First-principles data

[GFN1-xTB (tight binding)] C4Si3 [#44], B_{C} (site 6 of 8), 12.5% B substitution: density of states within about 0.4 eV of the Fermi level = 0.068 states/eV per atom
[r²SCAN] MnBiO4, (110) film, about 8 Å thick (on the ordered crystal's own axes), with S for the outermost O: density of states within about 0.2 eV of the Fermi level = 0.200 states/eV per atom, spin polarisation near the Fermi level = 100 %, largest spin moment on one atom = 2.468 μB
[mBEEF] Te4Ti [#124] (remark: doubtful: it includes the strain energy of another functional's geometry): formation energy = -0.46 eV per atom
[r2SCAN+D3(BJ)] AgCuInSc [#216]: computed band gap = 0.00 eV